First-principles data

* the aqueous cleavage of the Si-H bond of Si(OH)3-H by acid hydrolysis with H3O⁺, 3 further explicit waters, etchant at 1 mol/L, associative path: DLPNO-CCSD(T)/CBS//B3LYP-D4 plus ωB97M-V/SMD solvation (remark: this method missed its lab check; in ωB97M-V/SMD it lies below a neighboring minimum, so is no barrier from that side; a structure keeps a stray imaginary mode; probably too high, as the hydronium must stay beside the bond) Gibbs free energy of the second transition state (H transfer) relative to the separated reactants at 25 °C 70.1 kJ mol⁻¹
* O vacancy near the interface of SiO₂ on polar Al₀.₂₅Ga₀.₇₅N surfaces, 1.4 Å into the amorphous SiO2 from interface 1, the metal face, (0001), of Al0.25Ga0.75N against SiO2, total charge +1, reaction: H in the O vacancy → the vacancy + H on a nearby anion: HISS (remark: one path at one site in one model; not checked against measurements) Ea,fwd 3.31 eV